Simulation summary

Calculations on bare Pd(111) following hydrogen adsorption, 3.8 × 10¹⁴ cm⁻² H added (0.79 nm² cell) with r²SCAN+rVV10 (remark: from a provisional projection; its electronic state is in doubt; r2SCAN+rVV10's magnetism here may be an artefact) yield a mean hydrogen–palladium ICOHP for added hydrogen bound to 3 palladium atoms in a face-centered cubic hollow site of -1.70 eV and an average ICOBI-derived bond order between an added H atom in an fcc hollow and its 3 bonded Pd neighbors of 0.25.
Calculations on a vacancy of Si next to interstitial O in β-Si3N4 (P63/m) (charge +3, spin 1/2, about C1 symmetry, nucleus: N with 1 N at 1.36 Å and 2 Si at 1.77 to 1.83 Å, 1.36 Å from the atom with the most spin) with PBEsol on HSE06 geometries yield a ¹⁴N Fermi contact hyperfine constant of 2.41 MHz, a ¹⁴N dipolar HFCC A_dip (A∥ = A_iso + 2A_dip) of 6.36 MHz, a ¹⁴N nuclear quadrupole coupling constant of 5.36 MHz and a local spin population from Voronoi analysis of 0.121 electrons.
Calculations on an O atom (neighbours Zn at 1.90 Å (which has 3 O), Zn at 2.01 Å (4 O), In at 2.11 Å (4 O), In at 2.33 Å (6 O); 2.67 Å from the defect) at an O vacancy (charge +1; the missing O was bonded to 2 In and 2 Zn; nearest metals In at 2.1 Å, Zn at 2.2 Å, In at 2.3 Å, Zn at 2.5 Å and Zn at 3.5 Å) in amorphous In-Ga-Zn-O (In:Ga:Zn = 2:1:1) with r²SCAN (remark: a learned potential made the glass; it may ionize in a larger cell; this form is never the stable one in HSE06) yield a spin-up minus spin-down s-electron count in the atomic PAW sphere of 0.008 electrons and a p-electron spin moment of the atom within its PAW sphere of 0.049 electrons.
Calculations on a free-standing (010) film of 6 cation layers cut from polar orthorhombic (Pca21) Hf0.5Zr0.5O2 (polar axis c, Hf and Zr in alternate planes, with 2 × (O replaced by NH) on each face per 27 Å² cell) with r²SCAN on r²SCAN+rVV10 geometries (remark: not checked against measurements; sensitive to the arrangement of H) yield a magnitude of the vacuum potential step across the slab of 0.00 eV.
With r²SCAN-D4/SMD//B3LYP-D4, we obtain for the aqueous reaction H2O2 + In(OH)2(NH2)(H2O) → In(OH)2(ONH2)(H2O) + H2O (undissociated molecules at 1 mol/L in pure water, no explicit solvent) (remark: checked against only a few measurements) a ΔG of reaction (25 °C) of -71.7 kJ/mol.
Calculations on an O atom (bonded to 1 Ga and 2 Zn at 1.80 to 1.94 Å) (the lower in coupling of 2 such) in amorphous Ga-Zn mixed oxide with a molar Ga-to-Zn ratio of 1:2 (defect-free, quenched sample 2) with LAK on r²SCAN geometries (remark: such values missed their lab check; a learned potential made the glass) yield a C_Q (e²qQ/h) of ¹⁷O of 4.64 MHz.
With PBE0-D3(BJ) on r²SCAN+rVV10 geometries, we obtain for one HCl molecule in fluorinated silicate glass (SiOF) containing 7 at.% F (Si₃₆F₈O₆₈ cell) (at one cell's bottleneck, centred 2.53 Å from the nearest atom of the undisturbed glass, closest contact H to F 1.75 Å) (remark: not checked against measurements; the glass is a bond-switching model) an activation energy of permeability (peak of the lowest-barrier path across the glass, gas-phase reference) of 0.26 eV and a diffusion activation energy E_D (maximum along the most favourable pathway through the glass, measured from the most stable site) of 0.61 eV.
Calculations on *AlCl₃ → *AlCl₂ + *Cl on theta-CuAl₂(001) (Al-terminated) with RPBE//rev-vdW-DF2 (remark: this method puts whole depositions too far uphill) yield a surface reaction energy ΔE, each adsorbate in its own cell of 0.00 eV.
With B3LYP-D4/C-PCM, we obtain for the transition state in the aqueous cleavage of the Mo-O bond of MoO2(OH)-OMoO2OH (a cluster model of MoO3) by water (3 further explicit waters, in pure water, hydrolysis; at this point: Mo-O breaks) an interatomic distance r(Mo-O) for the bond to the departing group of 2.822 Å and an unsigned wavenumber of the imaginary mode of 65 cm-1.
With r²SCAN+rVV10//rev-vdW-DF2, we obtain for surface decomposition of CH₃CHCH* to CH₂CHCH* + H* on the Si termination of TaSi₂(101̄2) (remark: not checked against measurements) a surface reaction energy ΔE, each adsorbate in its own cell of -0.20 eV.
Calculations on an O atom (neighbours Zn at 2.05 Å (which has 4 O), In at 2.11 Å (4 O), Zn at 2.14 Å (5 O), Zn at 2.14 Å (5 O); 2.36 Å from the defect) at an O vacancy holding one H (charge -1; as H on metal; the missing O was bonded to 3 In and 1 Zn; nearest metals In at 1.7 Å, In at 2.3 Å, In at 2.5 Å, In at 2.5 Å and Zn at 3.5 Å) in amorphous In-Zn mixed oxide with a molar In-to-Zn ratio of 1:1 with r²SCAN ΔSCF (remark: not checked against measurements; a learned potential made the glass; it may ionize in a larger cell; metals trap two of the electrons, and in HSE06 such forms are almost never as stable as charge +1; without the cell's charged background, about 0.2 eV higher per unit of positive charge) yield a ΔBE(O 1s) relative to the O mean in the defect-free film of -1.43 eV.
With rev-vdW-DF2//r²SCAN+rVV10, we obtain for the reaction SiH2(NEt2)2 → C8H21N2Si* + H* (by C-H scission; SiH2(NEt2)2 = bis(diethylamino)silane) on Ru(0001) (clean surface) (1.57 nm² cell) (remark: r2SCAN+rVV10 missed its lab check on barriers; a lower path may exist; other bonds change too) a saddle-point energy relative to the isolated reactants of -3.05 eV and a largest barrier from any local minimum along the path of 0.62 eV.